Simulation summary

[r2SCAN+rVV10 on rescaled rev-vdW-DF2 geometries] fluorine replacing one cobalt atom in the outermost layer of the (110) surface of CoSi2 terminated by cobalt and silicon, F relaxes off the site (remark: the same calculation in rev-vdW-DF2 missed its lab check on pure metals): formation energy of substitutional F on the Co site, with μ_F from gas-phase HF − ½ H2 and μ_Co from ferromagnetic bulk Co = -0.30 eV, energy change on moving the impurity to this site from an equivalent site 3.8 Å below the surface = -2.63 eV
[RPBE on rescaled rev-vdW-DF2 geometries] W in place of one Al atom 2.2 Å below the Al/Rh-terminated RhAl(110) surface (remark: the same calculation in rev-vdW-DF2 missed its lab check on pure metals): substitution energy E_sub (W on the Al site, elemental solid reference states) = 2.62 eV, energy change on moving the impurity to this site from an equivalent site 4.3 Å below the surface = -0.63 eV
[r2SCAN+rVV10 on rescaled rev-vdW-DF2 geometries] Cu in place of one Si atom 2.5 Å below the Si-terminated tetragonal MoSi2(112) surface (remark: the same calculation in rev-vdW-DF2 missed its lab check on pure metals): substitution energy E_sub (Cu on the Si site, elemental solid reference states) = 1.43 eV, energy change on moving the impurity to this site from an equivalent site 4.4 Å below the surface = -0.37 eV
[BEEF-vdW on rescaled rev-vdW-DF2 geometries] one Ru atom replacing one Si atom 0.4 Å under the Si-terminated (021) face of ZrSi2, axes c < a < b, Ru relaxes off the site (remark: the same calculation in rev-vdW-DF2 missed its lab check on pure metals): substitution energy E_sub (Ru on the Si site, elemental solid reference states) = -0.30 eV, energy change on moving the impurity to this site from an equivalent site 5.3 Å below the surface = -1.35 eV
[BEEF-vdW on rescaled rev-vdW-DF2 geometries] Nb(110) with one Nb atom 2.2 Å below the surface replaced by O, O relaxes off the site (remark: the same calculation in rev-vdW-DF2 missed its lab check on pure metals; metastable, as a structure with a displaced host atom lies lower): substitutional formation energy E_f (μ_O from gaseous H2O minus H2, μ_Nb from bulk solid Nb) = 0.86 eV, energy change on moving the impurity to this site from an equivalent site 4.6 Å below the surface = 0.28 eV
[PBEsol on r2SCAN geometries] Ir substituted at the Ta position in non-crystalline TaC, mean over sites (remark: not checked against measurements; a learned potential made the glass): substitution energy with bulk Ir and bulk Ta as reference states = 2.03 eV
[rev-vdW-DF2] Mo substituting for one Si atom at a depth of 4.2 Å in Si-terminated RhSi(011) (MnP structure), axes b < a < c (remark: this method missed its lab check on pure metals; a whole plane shifted sideways, so it may depend on the slab's size): substitution energy E_sub (Mo on the Si site, elemental solid reference states) = 3.30 eV
[BEEF-vdW on rescaled rev-vdW-DF2 geometries] O in place of one Si atom 0.4 Å below the Si-terminated NbSi2(10-12) surface, O relaxes off the site (remark: the same calculation in rev-vdW-DF2 missed its lab check on pure metals): substitutional formation energy E_f (μ_O from gaseous H2O minus H2, μ_Si from bulk solid Si) = -0.50 eV, energy change on moving the impurity to this site from an equivalent site 4.1 Å below the surface = -3.36 eV